- BN [F4̄3m, #216], antisite B on the N sublattice, charge -1, spin 1/2, about C3v symmetry, nucleus: B with 4 B at 1.60 to 1.73 Å, part of the defect and with the most spin: DFT-HSE06 ¹¹B quadrupolar coupling constant CQ 3.75 MHz, asymmetry parameter of the electric-field-gradient (EFG) tensor 0.00, integrated spin magnetization in the atom's Voronoi volume 0.347 electrons, atomic s spin population ρs (PAW sphere) 0.011 electrons, p-orbital spin population in the atom's PAW sphere 0.257 electrons